Sr3Mn2ScO9 in P-3m1 by r²SCAN+U -> N(EF) 0.23 per eV per atom
PdTiSe2 in P2_1/c by r²SCAN+rVV10 -> N(EF) 0.042 per eV per atom
BaPt2Ga2 in P4/nmm by r2SCAN -> N(EF) 0.48 per eV per atom
ThNiPH in P4/nmm by r2SCAN -> N(EF) 0.093 per eV per atom
Sr2Cu4InGe3 in P-4m2 by r2SCAN -> N(EF) 0.41 per eV per atom
La6Bi2Sb3Se in C2/m by r²SCAN+rVV10 -> N(EF) 0.23 per eV per atom
Zr4AgIn3 in I4/mmm by r2SCAN -> N(EF) 0.84 per eV per atom
RuPdGa2 in P4/mmm by r2SCAN -> N(EF) 0.33 per eV per atom
Hf2PtAu6 in C2/m by r2SCAN -> N(EF) 0.36 per eV per atom
LaMg4Ni2 in P42/mnm by r2SCAN -> N(EF) 0.50 per eV per atom
Y6AuBr10 in P-1 by r²SCAN+rVV10 -> N(EF) 0.32 per eV per atom
Rh2InSn in I4/mmm by r2SCAN -> N(EF) 0.43 per eV per atom
Mg3MnRh3 in R-3m by r2SCAN -> N(EF) 0.41 per eV per atom
Ca2Ni3GaAs4 in P-4m2 by r2SCAN -> N(EF) 0.45 per eV per atom
Sr5Au2 in C2/c by r2SCAN -> N(EF) 0.82 per eV per atom
YZnSn2 in P4/nmm by r2SCAN -> N(EF) 0.39 per eV per atom
LaPdSn2 in Cmcm by r2SCAN -> N(EF) 0.42 per eV per atom
gallium in Cmcm by r2SCAN -> N(EF) 0.31 per eV per atom
Mn3Cr9S16 in R3m by r2SCAN -> N(EF) 0.14 per eV per atom
HfPd5Zn in P4/mmm by r2SCAN -> N(EF) 0.35 per eV per atom
CuAuAl in Ama2 by r2SCAN -> N(EF) 0.26 per eV per atom
Hf6WZn5 in Cmmm by r2SCAN -> N(EF) 0.63 per eV per atom
Ti4CO5 in C2/m by r²SCAN+U -> N(EF) 0.31 per eV per atom
Mg2GaAl in C2/m by r2SCAN -> N(EF) 0.34 per eV per atom
Sr2Pt3Al4Si in P-4m2 by r2SCAN -> N(EF) 0.46 per eV per atom
Ca2RhSnGe in C2/m by r2SCAN -> N(EF) 0.53 per eV per atom
MoPt6Zn in P4/mmm by r2SCAN -> N(EF) 0.52 per eV per atom
MgHf4In5 in P4/mmm by r2SCAN -> N(EF) 0.46 per eV per atom
Y3AsSe2 in P-3m1 by r2SCAN -> N(EF) 0.40 per eV per atom
GdSnGe in Cmcm by r2SCAN -> N(EF) 0.42 per eV per atom
La3Pd4As4 in Immm by r2SCAN -> N(EF) 0.35 per eV per atom
Ba5Ag6 in Cmmm by r2SCAN -> N(EF) 0.61 per eV per atom